{"compound": "bare Ir(111)", "system": "reaction MoO2Cl2 → MoO2Cl* + Cl* at a full inhibitor layer of aniline (bound by aniline → aniline*; 1.3 per nm²), less one molecule per cell,, 1.59 nm² cell", "method": "r2SCAN+rVV10", "remark": "not checked against measurements", "reaction energy (from the separated reactants to the adsorbed products) [eV]": -2.92}
{"compound": "bare W(110)", "system": "reaction Mo(NMe2)4 → C8H23MoN4* + H* (by C-H scission; Mo(NMe2)4 = tetrakis(dimethylamido)molybdenum) at a full inhibitor layer of aniline (bound by aniline → C6H6N* + ½ H2; 2.7 per nm²), 1.48 nm² cell", "method": "optB88-vdW//r2SCAN+rVV10", "remark": "not checked against measurements; the inhibitors move aside, over an unknown barrier", "transition-state energy (relative to the separated reactants) [eV]": 0.07, "activation barrier (from the adsorbed state) [eV]": 1.07, "shift of the transition-state energy by the inhibitor (inhibited less uninhibited surface, each at its best site) [eV]": 3.72, "reaction energy (from the separated reactants to the adsorbed products) [eV]": -0.38}
{"compound": "hydroxylated monoclinic ZrO2(-111), with 4.5 bridging OH per nm², carrying the product of Ru(chd)(CO)3 → Ru(chd)(CO)2* + CO", "system": "reaction Ru(chd)(CO)2* + H2 → Ru(chd)(CO)(H2)* + CO, 1.33 nm² surface unit cell, gas-phase pressure of 10 Pa", "method": "transition-state theory on rev-vdW-DF2//r2SCAN+rVV10", "remark": "not checked against measurements", "log10 of the rate constant of the reaction from the adsorbed state in s⁻¹ (250 °C)": -1.3}
{"compound": "a-HfO₂ (6.7 OH/nm²)", "system": "reaction C3H4F3S* → C3H3F3 + S* + H* at a full inhibitor layer of CF3C2H4SH (bound by CF3C2H4SH + OH* → C3H4SF3* + H2O; 3.3 per nm²), supercell area of 1.19 nm²", "method": "r2SCAN+rVV10", "remark": "one patch of a glass that a learned potential made", "Bader charge of the reacting O atom at the transition state [e]": -1.34, "Bader charge of the reacting S atom at the transition state [e]": -0.95, "Bader charge of the reacting H atom at the transition state [e]": 0.56}
{"compound": "clean Ru(0001) surface", "system": "reaction [C4H10O3Si]H* + RuO4 → [C4H10O3Si]ORuO2(OH)* at a full inhibitor layer of butyltrihydroxysilane (bound by Si(nBu)(OH)3 → SiC4H11O3* + ½ H2; 5.1 per nm²), 1.57 nm² surface unit cell, gas-phase pressure of 10 Pa", "method": "transition-state theory on rev-vdW-DF2//r2SCAN+rVV10", "remark": "not checked against measurements; the adsorbed precursor is ionized, so this holds only at about one per cell; with estimated vibrations", "log10 of the net rate per site in s⁻¹, ignoring competing reactions (150 °C)": -8.3, "log10 of the net rate per site in s⁻¹, ignoring competing reactions (250 °C)": -6.8, "log10 of the net rate per site in s⁻¹, ignoring competing reactions (350 °C)": -5.8}
{"compound": "a-Al₂O₃ (7.2 OH/nm²)", "system": "reaction MoF6 → MoF5* + F* at a full inhibitor layer of ethanol (bound by EtOH + OH* → C2H5O* + H2O; 5.4 per nm²), less one molecule per cell,, 1.11 nm² surface unit cell, gas-phase pressure of 10 Pa", "method": "transition-state theory on rev-vdW-DF2//r2SCAN+rVV10", "remark": "not checked against measurements; one patch of a glass that a learned potential made; the inhibitors move aside, over an unknown barrier; the slab has a lower form; with estimated vibrations", "log10 of the rate constant of the reaction from the adsorbed state in s⁻¹ (400 °C)": 2.3}
{"compound": "a-SiO₂ (4.1 OH/nm²)", "system": "Co(CO)3(NO) adsorbed, supercell area of 1.45 nm²", "method": "r2SCAN+rVV10", "remark": "one patch of a glass that a learned potential made; the slab has a lower form", "shortest distance from the molecule's O to the surface's H [Å]": 1.90, "net Bader charge of the adsorbed molecule [e]": 0.01}
{"compound": "bare Pt(111)", "system": "reaction C4H9S* + H2O → BuSH + OH* at a full inhibitor layer of butanethiol (bound by BuSH → C4H9S* + ½ H2; 5.4 per nm²), 1.67 nm² cell, gas at 10 Pa", "method": "transition-state theory on rev-vdW-DF2//r2SCAN+rVV10", "remark": "r2SCAN+rVV10 missed its lab check on layers' densities and losses; the loss may only thin the layer; the reference surface relaxed to a lower form", "log10 of the net rate per site in s⁻¹, ignoring competing reactions (150 °C)": -18.7, "log10 of the net rate per site in s⁻¹, ignoring competing reactions (250 °C)": -15.0, "log10 of the net rate per site in s⁻¹, ignoring competing reactions (350 °C)": -12.4, "log10 of the net rate per site in s⁻¹, ignoring competing reactions (450 °C)": -10.5}
{"compound": "bare NiSi(010), in the setting Pnma, whose b is the shortest axis", "system": "tetrakis(dimethylamido)hafnium adsorbed on a full inhibitor layer of aniline (bound by aniline → C6H6N* + H*; 2.7 per nm²), 1.13 nm² cell", "method": "transition-state theory on optB88-vdW//r2SCAN+rVV10", "remark": "not checked against measurements; the slab has a lower form; with estimated vibrations", "Arrhenius activation energy of molecular desorption (250 °C) [eV]": 1.20, "log10 of the rate constant of molecular desorption in s⁻¹ (150 °C)": 4.7, "log10 of the rate constant of molecular desorption in s⁻¹ (250 °C)": 7.5, "log10 of the rate constant of molecular desorption in s⁻¹ (350 °C)": 9.4}
{"compound": "clean (100)-oriented TiN surface", "system": "Mo(CO)6 adsorbed on a full inhibitor layer of thiophene (bound by thiophene → C4H3S* + ½ H2; 3.9 per nm²), less one molecule per cell,, supercell area of 1.78 nm²", "method": "transition-state theory on rev-vdW-DF2//r2SCAN+rVV10", "remark": "not checked against measurements; with estimated vibrations", "Arrhenius activation energy of molecular desorption (250 °C) [eV]": 0.77, "log10 of the rate constant of molecular desorption in s⁻¹ (150 °C)": 9.7, "log10 of the rate constant of molecular desorption in s⁻¹ (250 °C)": 11.4, "log10 of the rate constant of molecular desorption in s⁻¹ (350 °C)": 12.6}
{"compound": "bare NiSi(010), in the setting Pnma, whose b is the shortest axis versus amorphous SiO2 with 4.1 OH per nm²", "system": "initial uptake of bis(cyclopentadienyl)ruthenium with no inhibitor, precursor at 10 Pa", "method": "transition-state theory on optB88-vdW//r2SCAN+rVV10 (no better than guessing on published processes)", "remark": "r2SCAN+rVV10 missed its lab check on sticking probabilities; first steps on ideal surfaces, not a film's selectivity; one patch of a glass that a learned potential made; the slab has a lower form; this approach missed its lab check on selectivity; uptake on NiSi(010) may be too high", "log10 of the uptake rate on NiSi(010) over that on SiO2 (150 °C)": 14.4, "log10 of the uptake rate on NiSi(010) over that on SiO2 (250 °C)": 11.6, "log10 of the uptake rate on NiSi(010) over that on SiO2 (350 °C)": 9.4}
{"compound": "clean Cu(111) surface", "system": "HfCl4 adsorbed on a full inhibitor layer of butanoic acid (bound by nPrCOOH → C4H7O2* + ½ H2; 6.1 per nm²), less one molecule per cell,, supercell area of 1.48 nm²", "method": "rev-vdW-DF2//r2SCAN+rVV10", "remark": "not checked against measurements; it binds more strongly between the inhibitors", "molecular adsorption energy (negative if bound) [eV]": -0.29}
{"compound": "clean CoSi₂(111) terminated by a Si-Co-Si trilayer", "system": "reaction Ru(tmm)(CO)3 → Ru(tmm)(CO)2* + CO* (with further changes of bonds; Ru(tmm)(CO)3 = tricarbonyl(trimethylenemethane)ruthenium), supercell area of 1.10 nm²", "method": "r2SCAN+rVV10", "Bader charge of the reacting Co atom at the transition state [e]": -0.65, "Bader charge of the reacting Ru atom at the transition state [e]": 0.53, "Bader charge of the reacting C atom at the transition state [e]": 0.49}
{"compound": "amorphous WO3 with 4.1 OH per nm² (a model of tungsten's native oxide), carrying the product of O-H* + Ru(EtCp)(NC4H4) → O-Ru(EtCp)* + pyrrole", "system": "H2 adsorbed, supercell area of 1.46 nm²", "method": "r2SCAN+rVV10", "remark": "includes a rearrangement of the surface; one patch of a glass that a learned potential made; the reference surface relaxed to a lower form", "shortest distance from the molecule's H to the surface's Ru [Å]": 1.75, "elongation of the molecule's most stretched H-H bond on adsorption [%]": 15, "net Bader charge of the adsorbed molecule [e]": -0.03}
{"compound": "Si-H/NH-terminated β-Si₃N₄(0001) (6.0 and 6.0 nm⁻², respectively)", "system": "MoF6 adsorbed, supercell area of 1.50 nm²", "method": "transition-state theory on HSE06-D3(BJ)//r2SCAN+rVV10", "remark": "not checked against measurements; includes a rearrangement of the surface; the adsorbed molecule has a nearly broken bond", "Arrhenius activation energy of molecular desorption (250 °C) [eV]": 2.47, "log10 of the rate constant of molecular desorption in s⁻¹ (150 °C)": -13.9, "log10 of the rate constant of molecular desorption in s⁻¹ (250 °C)": -8.2, "log10 of the rate constant of molecular desorption in s⁻¹ (350 °C)": -4.4, "log10 of the rate constant of molecular desorption in s⁻¹ (450 °C)": -1.7}
{"compound": "amorphous-like RuO₂ layer on Ru(0001) with 3.8 surface OH per nm² (modelling Ru's native oxide)", "system": "reaction [C4H11O3P]* + Ru(tmm)(CO)3 → [C4H11O3P]Ru(tmm)(CO)2* + CO (Ru(tmm)(CO)3 = tricarbonyl(trimethylenemethane)ruthenium) at a full inhibitor layer of butylphosphonic acid (bound by BuPO3H2 + OH* → PC4H10O3* + H2O; 3.8 per nm²), less one molecule per cell,, 1.57 nm² surface unit cell, gas-phase pressure of 10 Pa", "method": "transition-state theory on r2SCAN+rVV10", "remark": "not checked against measurements; an unconfirmed saddle; one patch of a glass that a learned potential made; the reference layer relaxed to a lower form; with estimated vibrations", "Arrhenius activation energy of the reaction from the adsorbed state (250 °C) [eV]": 1.71, "log10 of the prefactor of the reaction from the adsorbed state in s⁻¹ (250 °C)": 12.4, "log10 of the rate constant of the reaction from the adsorbed state in s⁻¹ (250 °C)": -4.1, "log10 of the reverse rate constant in s⁻¹ (250 °C)": 9.5}